{"compound": "orthorhombic Ga2In3N5", "space_group": "Imm2", "system": "neutral indium antisite on the gallium site, calculated in a cell of 30 atoms", "method": "DFT-r2SCAN", "mean outward NN displacement Δr around the defect [angstrom]": 0.162, "largest displacement of a host atom [angstrom]": 0.169}
{"compound": "cubic PdS8Ti4", "space_group": "F-43m", "system": "neutral missing titanium atom, supercell size: 52 atoms, reference: pure elements", "method": "rev-vdW-DF2", "remark": "doubtful: it includes the strain energy of another functional's geometry", "E_f [eV]": 5.15}